DFT results

At the GGA-PBE level, Nb3AsP2 (Imm2, No. 44) (+2% uniaxial strain along [100], other dimensions held) shows a mean nearest-neighbour (NN) spacing of 2.576 Å, a shortest Nb–X distance (X in the first shell) of 2.542 Å and a first-shell Nb bond distance (max.) of 2.640 Å. According to GGA-PBE, Ga3PAsSb (Cm) (on the lattice of In3PAsSb) has a mean nearest-neighbour (NN) spacing of 2.641 Å and an average Ga-site bond length (4 nearest neighbors) of 2.712 Å. According to GGA-PBEsol, FeGa2Te4 (P-42m) (+3% biaxial strain in the (001) plane, other dimensions held) (remark: not the ground state) has a mean nearest-neighbour (NN) spacing of 2.611 Å, a shortest Fe–X distance (X in the first shell) of 2.583 Å and a first-shell Fe bond distance (max.) of 2.583 Å. At the r²SCAN level, TaN (tantalum nitride) (P63/mmc, No. 194) (-4.5% biaxial strain in the (0001) plane, other dimensions held) shows a mean nearest-neighbour (NN) spacing of 2.178 Å, a shortest N–X distance (X in the first shell) of 2.178 Å and a first-shell N bond distance (max.) of 2.178 Å. At the PBE+D3(BJ) level, CuBr (copper(I) bromide) (P4/nmm, No. 129) (on the lattice of CuI) shows a mean nearest-neighbour (NN) spacing of 2.530 Å and an average Br-site bond length (4 nearest neighbors) of 2.530 Å. At the GGA-PBE level, CoAu2Cu3 (P2/m) (+1% biaxial strain in the (001) plane, other dimensions held) shows a mean nearest-neighbour (NN) spacing of 2.628 Å, a shortest Cu–X distance (X in the first shell) of 2.591 Å and a first-shell Cu bond distance (max.) of 2.768 Å. According to GGA-PBEsol, InGa2Al3P6 (Cm, No. 8) (on the lattice of InGa2Al3As6) has a mean nearest-neighbour (NN) spacing of 2.462 Å and an average P-site bond length (4 nearest neighbors) of 2.487 Å. At the GGA-PBEsol level, Li2GeCrS6 (R3, No. 146) (on the lattice of Li2GeMoS6) (remark: doubtful) shows a mean nearest-neighbour (NN) spacing of 2.297 Å and an average Cr-site bond length (6 nearest neighbors) of 2.286 Å. According to GGA-PBEsol, a 2D form of C (carbon) (-1% uniaxial strain in its plane, at right angles to a shortest lattice vector) has a mean nearest-neighbour (NN) spacing of 1.408 Å, a z_max − z_min of the atomic positions of 0.000 Å, a shortest C–X distance (X in the first shell) of 1.408 Å, a first-shell C bond distance (max.) of 1.416 Å and a resulting in-plane strain in the transverse direction of 0.193 %. At the GGA-PBE level, a sheet of SnSeTe shows a mean nearest-neighbour (NN) spacing of 2.900 Å, a z_max − z_min of the atomic positions of 4.066 Å, a unit cell dimension a of 3.749 Å and an average Sn-site bond length (6 nearest neighbors) of 2.981 Å. At the r²SCAN level, LuOs3B2 (P6/mmm, No. 191) (+1.6% biaxial strain in the (10-10) plane, other dimensions held) shows a mean nearest-neighbour (NN) spacing of 2.353 Å, a shortest B–X distance (X in the first shell) of 2.211 Å and a first-shell B bond distance (max.) of 2.212 Å. According to GGA-PBE, TiH2 (titanium hydride) (I4/mmm, No. 139) (on the lattice of ZrH2) has a mean nearest-neighbour (NN) spacing of 2.084 Å and an average Ti-site bond length (8 nearest neighbors) of 2.084 Å. According to GGA-PBE, a sheet of SnBiSbTe4 (+3% biaxial strain in its plane) has a mean nearest-neighbour (NN) spacing of 3.136 Å, a z_max − z_min of the atomic positions of 10.89 Å, a shortest Bi–X distance (X in the first shell) of 3.103 Å and a first-shell Bi bond distance (max.) of 3.320 Å. According to GGA-PBE, a 2D form of In2SeS (+1% biaxial strain in its plane) has a mean nearest-neighbour (NN) spacing of 2.621 Å, a z_max − z_min of the atomic positions of 5.232 Å, a shortest In–X distance (X in the first shell) of 2.578 Å and a first-shell In bond distance (max.) of 2.819 Å. According to GGA-PBE, cubic sodium tungstate (+2.4% biaxial strain in the (001) plane, other dimensions held) has a mean nearest-neighbour (NN) spacing of 1.989 Å, a shortest Na–X distance (X in the first shell) of 2.437 Å and a first-shell Na bond distance (max.) of 2.510 Å. According to rev-vdW-DF2, WMo3O12 (Pm, No. 6) (+5.4% shear strain between [100] and [001]) has a mean nearest-neighbour (NN) spacing of 1.778 Å, a shortest O–X distance (X in the first shell) of 1.680 Å and a first-shell O bond distance (max.) of 1.955 Å. According to GGA-PBE, CdZn3O4 (Cm, No. 8) (on the lattice of MgZn3O4) has a mean nearest-neighbour (NN) spacing of 1.971 Å and an average Cd-site bond length (4 nearest neighbors) of 2.135 Å. According to GGA-PBE, Hf3Zr4Sn (Pmm2, No. 25) (+4.5% uniaxial strain along [001], other dimensions held) has a mean nearest-neighbour (NN) spacing of 3.160 Å, a shortest Hf–X distance (X in the first shell) of 3.148 Å and a first-shell Hf bond distance (max.) of 3.363 Å. According to PBE+D3(BJ), Zr4SSe6Te (P3m1) (+1% biaxial strain in the (0001) plane, other dimensions held) has a mean nearest-neighbour (NN) spacing of 2.687 Å, a shortest S–X distance (X in the first shell) of 2.568 Å and a first-shell S bond distance (max.) of 2.568 Å. According to GGA-PBE, MgZnSe2 (P3m1, No. 156) (+1% uniaxial strain along [1-100], other dimensions held) has a mean nearest-neighbour (NN) spacing of 2.519 Å, a shortest Se–X distance (X in the first shell) of 2.491 Å and a first-shell Se bond distance (max.) of 2.615 Å. At the GGA-PBE level, TiW (Cmmm) (+3.6% uniaxial strain along [001], other dimensions held) shows a mean nearest-neighbour (NN) spacing of 2.771 Å, a shortest Ti–X distance (X in the first shell) of 2.771 Å and a first-shell Ti bond distance (max.) of 2.814 Å. At the GGA-PBE level, TaVO5 (Cmmm, No. 65) (on the lattice of TaNbO5) shows a mean nearest-neighbour (NN) spacing of 1.901 Å and an average V-site bond length (5 nearest neighbors) of 1.901 Å. At the GGA-PBEsol level, WCu5 (P6322, No. 182) (+1.8% shear strain between [1-100] and [11-20]) shows a mean nearest-neighbour (NN) spacing of 2.538 Å, a shortest Cu–X distance (X in the first shell) of 2.525 Å and a first-shell Cu bond distance (max.) of 2.626 Å. According to r²SCAN, Ti2Ni (I4/mcm, No. 140) (on the lattice of Zr2Ni) has a mean nearest-neighbour (NN) spacing of 2.700 Å and an average Ti-site bond length (15 nearest neighbors) of 3.155 Å. According to GGA-PBE, Sr2TiRuO6 (P4/mmm, No. 123) (+3% biaxial strain in the (001) plane, other dimensions held) has a mean nearest-neighbour (NN) spacing of 2.152 Å, a shortest Ru–X distance (X in the first shell) of 1.944 Å and a first-shell Ru bond distance (max.) of 2.063 Å. At the GGA-PBEsol level, Sc6TiTe2 (P-62m, No. 189) (on the lattice of Sc6NiTe2) shows a mean nearest-neighbour (NN) spacing of 2.835 Å and an average Ti-site bond length (6 nearest neighbors) of 2.666 Å. At the GGA-PBEsol level, MgZnO2 (P-6m2, No. 187) (-2.25% biaxial strain in the (10-10) plane, other dimensions held) shows a mean nearest-neighbour (NN) spacing of 1.984 Å, a shortest O–X distance (X in the first shell) of 1.983 Å and a first-shell O bond distance (max.) of 2.090 Å. According to GGA-PBEsol, Mn2TeSe (R-3m, No. 166) (+4.5% shear strain between [11-20] and [0001]) has a mean nearest-neighbour (NN) spacing of 2.631 Å, a shortest Se–X distance (X in the first shell) of 2.580 Å and a first-shell Se bond distance (max.) of 2.680 Å. At the GGA-PBE level, HfO2 (hafnium oxide) (P42/mnm, No. 136) (on the lattice of TiO2) shows a mean nearest-neighbour (NN) spacing of 1.970 Å and an average Hf-site bond length (6 nearest neighbors) of 1.979 Å. At the GGA-PBEsol level, K2Si2O5 (potassium disilicate) (I41/a, No. 88) (+2% biaxial strain in the (110) plane, other dimensions held) shows a mean nearest-neighbour (NN) spacing of 1.838 Å, a shortest K–X distance (X in the first shell) of 2.604 Å and a first-shell K bond distance (max.) of 2.661 Å. According to GGA-PBEsol, LiH (Fm-3m) (+3.6% shear strain between [110] and [001]) has a mean nearest-neighbour (NN) spacing of 1.987 Å, a shortest H–X distance (X in the first shell) of 1.987 Å and a first-shell H bond distance (max.) of 1.987 Å. At the r²SCAN level, TiTaSi2 (P-6m2, No. 187) (+2.25% shear strain between [11-20] and [0001]) shows a mean nearest-neighbour (NN) spacing of 2.635 Å, a shortest Ta–X distance (X in the first shell) of 2.672 Å and a first-shell Ta bond distance (max.) of 2.929 Å.